formula; case; functional; remark; Arrhenius activation energy of the reaction from the adsorbed state (250 °C) [eV]; log10 of the rate constant of the reaction from the adsorbed state in s⁻¹ (250 °C); log10 of the forward rate per site in s⁻¹, ignoring the reverse reaction (250 °C)
aminated m-HfO2(001) (3.8 μ-NH2 and 3.8 μ-OH per nm²); reaction MoF6 → MoF5* + F*, supercell area 1.06 nm², p_gas = 10 Pa; transition-state theory on rev-vdW-DF2//r2SCAN+rVV10; "this method missed its lab check on sticking probabilities; includes a surface proton's move; other bonds change too; the slab has a lower form"; 0.28; 10.1; 4.0